Task: estimate the r2SCAN+rVV10 result for the etch step (*O)3SiBr + HF(g) → (*O)3SiF + HBr(g) (HF replacing Br) on α-cristobalite SiO2(101) with 4.9 single silanols per nm² (1.63 nm² cell) (remark: charges from the smooth valence density).
Answer: Bader charge of the reacting Si atom at the transition state 3.15 e, Bader charge of the reacting Br atom at the transition state -0.60 e, Bader charge of the reacting F atom at the transition state -0.82 e and Bader charge of the reacting H atom at the transition state 0.69 e